At the HSE level, a near-interface V_As at the cation-terminated In$_{0.5}$Ga$_{0.5}$As(001)/Al$_{2}$O$_{3}$ interface (7.9 Å into the In$_{0.5}$Ga$_{0.5}$As from interface 1, its upper cation-terminated (001) face against Al$_{2}$O$_{3}$) (remark: one site in one model; shallow levels aren't counted) shows a stable charge state for E$_{F}$ from E$_{V}$ to E$_{C}$ in In$_{0.5}$Ga$_{0.5}$As of 1 e.